Compound, Space group, Case, measured, Method, Remark, Result
Y2OBr2, C2/m, "sheet, 1 layer", -, rVV10, -, cleavage energy 0.28 J m⁻²
LiTaO₃, "P-1, no. 2", "fluorine replacing oxygen (F_O) (site 2 of 3), substitution level 1/18", undoped LiTaO3 (R3c): band gap = 4.7 eV, r2SCAN0, -, calculated maximum gap around the Fermi energy 4.264 eV; calculated gap between the highest occupied and lowest unoccupied levels 2.520 eV; net magnetic moment of the simulation cell (spin only) 1 μB; largest local magnetic moment (spin contribution) 0.223 μB
Ca2PdIn, P4/mmm, "(110) surface, 5.0 Å film", -, r2SCAN+SOC, -, γ_surf 0.63 J m⁻²
BaMgPtGe₂(100), "I-4m2, no. 119", 4.4 Å thick, -, DFT (PBEsol), -, work function 2.81 eV
K2VBr6, Fm-3m, "(111) surface, 17.6 Å film", -, HSE06 hybrid DFT, -, largest local magnetic moment (spin contribution) 1.083 μB
HfN(10-10), "P6₃/mmc, no. 194", 5.4 Å thick, -, PET-MAD-S 1.6 (machine-learned potential), -, γ_surf 2.38 J m⁻²
HgGa₂Po₄(101), "I-42m, no. 121", 11.0 Å thick, -, DFT (PBEsol), -, EA 4.13 eV
SrCrNiP₂(100), "I-4m2, no. 119", 11.4 Å thick, -, r2SCAN meta-GGA, doubtful, work function 3.99 eV
W₂V₂S₇Se, "Cm, no. 8", "neutral vanadium vacancy (Vac_V) (site 1 of 2), 24-atom cell, chemical potentials of the pure elements", -, rVV10, doubtful: it relaxed to a cell whose proportions differ from the given one's by over 8%, E_form 4.39 eV
RuIrCo, "I4mm, no. 107", "gold replacing ruthenium (Au_Ru), substitution level 1/9", -, r2SCAN meta-GGA, -, electronic density of states near the Fermi level (within about 0.4 eV) 1.103 states/eV per atom; spin polarisation in the vicinity of the Fermi level -12.22 %; net magnetic moment of the simulation cell (spin only) 19.16 μB; largest local magnetic moment (spin contribution) 1.924 μB
Cu₂ZrS₃(100), "C2/m, no. 12", 9.1 Å thick, -, r2SCAN meta-GGA, -, γ_surf 0.36 J m⁻²
BaSrS₁₂, "C2, no. 5", -, -, DFT-LDA, -, V/N 23.0 Å3/atom